First-principles data

formula, system, method, remark, electric quadrupole coupling constant C_Q of the O-17 nucleus [MHz]
amorphous indium gallium zinc oxide with an atomic ratio of In:Ga:Zn = 2:1:3, "O atom (bonded to 1 In and 3 Zn; 3.21 Å from the defect) at an O vacancy holding one H (charge -1; as H on metal; the missing O was bonded to 1 In and 3 Zn; nearest metals In at 1.6 Å, Zn at 2.0 Å, Zn at 2.0 Å, Zn at 2.2 Å and Zn at 3.1 Å)", HSE06 on r²SCAN geometries, "such values missed their lab check; a learned potential made the glass; it may ionize in a larger cell; metals trap two of the electrons, and in HSE06 such forms are almost never as stable as charge +1", 2.73
"indium zinc oxide (amorphous, 1 In per 1 Zn)", "O atom (bonded to 1 In and 3 Zn; 3.37 Å from the defect) at an O vacancy with one H 4.1 Å away (charge -1; as H on metal; the missing O was bonded to 2 In and 2 Zn; the metals nearest to the vacant site are Zn at 1.6 Å, In at 1.8 Å, In at 2.5 Å, In at 3.1 Å and Zn at 3.3 Å)", HSE06 on r²SCAN geometries, "such values missed their lab check; a learned potential made the glass; metals trap two of the electrons, and in HSE06 such forms are almost never as stable as charge +1", 3.32